{"formula": "Sn3Ba(10-10) surface", "sg": "P63/mmc", "xc": "DFT-r2SCAN", "adsorption energy of whole NH3 in r2SCAN [eV]": -0.55}
{"formula": "ZnPt5Hf(001) surface", "sg": "P4/mmm", "xc": "DFT-r2SCAN", "surface energy [J/m²]": 1.52}
{"formula": "SnGaMgCu3O6", "sg": "C2", "xc": "DFT-HSE06", "calculated least direct gap [eV]": 2.32, "calculated band gap with spin-orbit coupling [eV]": 2.31}
{"formula": "Au7Cu11Si2", "sg": "P4/mmm", "xc": "DFT-r2SCAN", "formation energy [eV per atom]": -0.03}
{"formula": "HgBa2Na2Po2Te", "sg": "R-3m", "xc": "r2SCAN+rVV10", "bulk modulus [GPa]": 27}
{"formula": "alpha-Pt12Si5", "xc": "DFT-r2SCAN", "density [g/cm³]": 16.35, "energy above competing phases [meV/atom]": 92, "cohesive energy [eV/atom]": 5.99, "states at Fermi level [per eV per atom]": 0.31, "lab value": "density 16.83 g/cm³ (α, high-temperature, Pt12Si5 type)"}
{"formula": "Cd2GeSiP4", "sg": "I-4", "xc": "DFT-HSE06", "calculated band gap [eV]": 2.09}
{"formula": "NdLaO3", "sg": "P3m1", "xc": "DFT-HSE06", "remark": "4f moments left out", "magnetic moment [μB per atom]": 0.00}
{"formula": "CuBaGe", "sg": "C2/m", "xc": "DFT-r2SCAN", "magnetic moment [μB per atom]": 0.00}
{"formula": "CrVO4-type VPO4", "sg": "Cmcm", "xc": "DFT-r2SCAN", "bulk modulus [GPa]": 120}
{"formula": "Sc2Te3", "sg": "C2/c", "xc": "DFT-r2SCAN", "calculated band gap [eV]": 0.33}
{"formula": "Kurrol's salt (sodium metaphosphate)", "sg": "P21/c", "xc": "DFT-HSE06", "calculated band gap [eV]": 7.28}